ZnPdPtHf (I-4m2) by DFT-HSE06 => mean density of states in a window of roughly ±0.2 eV centred on EF 0.170 states/eV per atom, average vF 3.356 10⁵ m/s
BaCaCu2Zn2 (P-3m1) by r2SCAN+SOC => mean density of states in a window of roughly ±0.2 eV centred on EF 0.590 states/eV per atom